DFT results

low-density amorphous InGaZnO4 (4.75 g/cm³), 11 non-hydroxyl O atoms (those within 4 Å of the defect) at interstitial H (charge +1; as a hydroxyl; nearest metals Ga at 2.3 Å, Ga at 2.6 Å, In at 2.7 Å, Ga at 2.9 Å and Ga at 3.1 Å) / r2SCAN (remark: not checked against measurements; a learned potential made the glass; includes a lasting rearrangement of the glass; without the cell's charged background, about 0.2 eV higher per unit of positive charge) / mean initial-state O 1s core-level shift (CLS) in binding energy vs. the same atoms without the defect 0.23 eV